Formula & Space group & Case & Functional & Remark & Result \\
\hline
ZrSiO4 & I41/amd & Y on Zr's site next to a vacancy of O, in its lowest form at each charge & hybrid DFT (HSE06) & not checked against measurements & E$_f$(strained) − E$_f$(unstrained) for q = -1 at E$_F$ = E$_{VBM}$, hydrostatic ΔV/V$_0$ = -1.5% 86 meV; E$_f$(strained) − E$_f$(unstrained) for q = -1 at E$_F$ = E$_{VBM}$, hydrostatic ΔV/V$_0$ = +1.5% -97 meV; change in defect formation energy at -2% biaxial strain in the (001) plane for charge state -1, with the Fermi level at the VBM 136 meV; change in defect formation energy at +2% biaxial strain in the (001) plane for charge state -1, with the Fermi level at the VBM -189 meV; change in defect formation energy at -1% strain under uniaxial stress along [100] for charge state -1, most favorable orientation, Fermi level at the VBM 21 meV; change in defect formation energy at +1% strain under uniaxial stress along [100] for charge state -1, most favorable orientation, Fermi level at the VBM -53 meV \\
reaction HCOOH* → HCO* + OH* on Ru(0001) precovered with 3.1 Me-amd per nm² & - & 1.59 nm² cell, Me-amd: N,N'-dimethylacetamidinate & r2SCAN+rVV10//rev-vdW-DF2 & the same calculation in rev-vdW-DF2 missed its lab check on clean surfaces' barriers; any barrier to entering the layer is left out & E$_{TS}$ relative to the gas-phase reactant -0.30 eV \\
β-gallium(III) oxide & C2/m & $\mathrm{Ag_{Ga}}$, charge -1, spin 1/2, on the Ga site with 6 O at a mean 2.00 Å, about C1 symmetry, nucleus: O with 2 Ga at 1.81 to 1.90 Å and 1 Ag at 2.15 Å, 2.15 Å from the atom with the most spin & hybrid DFT (HSE06) & - & ¹⁷O principal hyperfine coupling constant (smallest in magnitude) -25.5 MHz; intermediate-magnitude principal value of the ¹⁷O hyperfine tensor -25.6 MHz; largest-magnitude principal value of the ¹⁷O hyperfine tensor -88.0 MHz; core-polarization contribution to the ¹⁷O isotropic hyperfine coupling constant 17.2 MHz \\
Al/Gd co-doped HfO$_2$ (6.25/6.25 cat.%, antipolar o-phase, Pbca) with 3.12% of its O sites vacant for charge balance & - & zero external stress, random alloy modelled by one Hf$_{28}$Al$_2$Gd$_2$O$_{62}$ SQS & r2SCAN+rVV10 & - & average volume per cation 32.99 Å^3 \\